Ge2SiC in P-4m2, P-on-Si substitution, 1/8 substitution by r2SCAN => length of lattice vector a 3.578 angstrom, unit cell dimension c 5.122 angstrom, average bond length at the dopant site (4 nearest neighbors) 2.336 angstrom, relative variation of the volume per atom -0.071 %
CoNiSi2 in P4/mmm by PBEsol => ΔHf -0.44 eV atom⁻¹